TS3 structure for aqueous OH⁻ cleavage of the Si-Si bond of the silicon cluster model Si(SiH3)2(OH)-SiH3, 2 further explicit waters, etchant at 1 mol/L, associative path; at this point: H transfer by ωB97M-V/SMD//B3LYP-D4 => q_IAO(central Si) 1.06 e, intrinsic atomic orbital (IAO) charge of the departing silicon -0.04 e
third transition state in the aqueous cleavage of the Si-Si bond of SiH(OSiH3)2-SiH3 (a cluster model of silicon's native oxide) by NH2O⁻, 3 further explicit waters, etchant at 1 mol/L, associative path; at this point: H transfer by ωB97M-V/SMD//B3LYP-D4 => q_IAO(central Si) 1.68 e, intrinsic atomic orbital (IAO) charge of the departing silicon 0.05 e
third intermediate in the aqueous cleavage of the Si-Si bond of SiF3-Si(SiH3)2GeH3 (a cluster model of SiGe) by OH⁻, 3 further explicit waters, etchant at 1 mol/L, associative path; at this point: with the bond broken and a new group on the center by ωB97M-V/SMD//B3LYP-D4 => q_IAO(central Si) 2.03 e, intrinsic atomic orbital (IAO) charge of the departing silicon -0.45 e
intermediate 2 of the NH2O⁻-induced Si-Si bond cleavage of SiH2(OH)-SiH3, a cluster model of silicon, in water, 3 further explicit waters, etchant at 1 mol/L, associative path; at this point: with the bond broken and a new group on the center by ωB97M-V/SMD//B3LYP-D4 => q_IAO(central Si) 1.36 e, intrinsic atomic orbital (IAO) charge of the departing silicon -0.26 e
the second intermediate in the aqueous cleavage of the Si-Ge bond of SiF3-Ge(SiH3)3 (a cluster model of SiGe) by OH⁻, 3 further explicit waters, etchant at 1 mol/L, associative path; at this point: with the bond broken and a new group on the center by ωB97M-V/SMD//B3LYP-D4 => q_IAO(central Si) 2.11 e, intrinsic atomic orbital (IAO) charge of the departing germanium -0.61 e, bond order (Wiberg) of the new Si–O linkage 0.89
the third transition state in the aqueous cleavage of the Si-H bond of Si(SiH3)(OH)2-H (a cluster model of silicon) by NH2O⁻, 3 further explicit waters, etchant at 1 mol/L, associative path; at this point: H transfer by ωB97M-V/SMD//B3LYP-D4 => q_IAO(central Si) 1.48 e, intrinsic atomic orbital (IAO) charge of the departing hydrogen -0.43 e
TS-4 in the F⁻ etching of SiGe in water, modelled as Si-Ge bond cleavage in the SiF3-Ge(GeH3)3 cluster, 3 further explicit waters, etchant at 1 mol/L, associative path; at this point: H transfer by ωB97M-V/SMD//B3LYP-D4 => q_IAO(central Si) 2.07 e, intrinsic atomic orbital (IAO) charge of the departing germanium -0.42 e
third transition state in the aqueous cleavage of the Si-H bond of SiH(CH3)2-H (a cluster model of hydrogen-rich SiC or SiCO) by OH⁻, 3 further explicit waters, etchant at 1 mol/L, associative path; at this point: H transfer by ωB97M-V/SMD//B3LYP-D4 => q_IAO(central Si) 1.40 e, intrinsic atomic orbital (IAO) charge of the departing hydrogen -0.51 e
the third intermediate in the aqueous cleavage of the Si-Si bond of SiF3-SiH2SiH3 (a cluster model of silicon) by F⁻, 3 further explicit waters, etchant at 1 mol/L, associative path; at this point: with the bond broken and a new group on the center by ωB97M-V/SMD//B3LYP-D4 => q_IAO(central Si) 2.08 e, intrinsic atomic orbital (IAO) charge of the departing silicon -0.33 e, bond order (Wiberg) of the new Si–O linkage 0.59
the third transition state in the aqueous cleavage of the Si-Sn bond of SiH2(OH)-SnH3 (a cluster model of SiGeSn) by HF2⁻, 3 further explicit waters, etchant at 1 mol/L, associative path; at this point: Si-F forms and H transfer by ωB97M-V/SMD//B3LYP-D4 => q_IAO(central Si) 1.42 e, intrinsic atomic orbital (IAO) charge of the departing tin -0.08 e, Wiberg bond index (WBI) for the incipient Si–F bond 0.20
intermediate II of the aqueous-phase hydrolysis of Si–Ge in Si(GeH3)(OH)2–GeH3 (SiGe cluster), 2 further explicit waters, in pure water, associative path; at this point: with the bond broken and a new group on the center by ωB97M-V/SMD//B3LYP-D4 => q_IAO(central Si) 1.55 e, intrinsic atomic orbital (IAO) charge of the departing germanium -0.35 e
third transition state in the aqueous cleavage of the Si-P bond of Si(OH)3-PH2 (a cluster model of phosphorus-doped silicon) by OH⁻, 3 further explicit waters, etchant at 1 mol/L, associative path; at this point: H transfer by ωB97M-V/SMD//B3LYP-D4 => q_IAO(central Si) 1.92 e, intrinsic atomic orbital (IAO) charge of the departing phosphorus -0.50 e